Calculations on a neutral antimony monovacancy (VSb) (site 1 of 2) in Al$_6$PAs$_3$Sb$_2$ (space group Pmm2) (24-atom cell) with DFT (LDA) (remark: doubtful: the moment doesn't fit the electron count, so bands are partly filled on this k-mesh) yield a computed E$_{LUMO}$ − E$_{HOMO}$ of 0.000 eV.